{"compound": "an O vacancy with added 2 H near the interface of amorphous Al2O3 on amorphous SiO2", "system": "1.7 Å into the amorphous SiO2 from interface 1", "method": "HISS", "remark": "one site in one model; a metastable level in HSE06; the same calculation in HSE06 missed its lab check", "Fermi level above the amorphous Al2O3 VBM at which charge states +2 and +1 have equal formation energy [eV]": 6.37, "Fermi level above the amorphous Al2O3 VBM at which charge states +1 and 0 have equal formation energy [eV]": 2.43}